Simulation summary

With SCAN, we obtain for AlInV2O8 [C2/m] (remark: doubtful: it includes the strain energy of another functional's geometry) an alloy formation enthalpy from the Cmcm parent compounds InVO4 and AlVO4 of -4.571 meV per atom.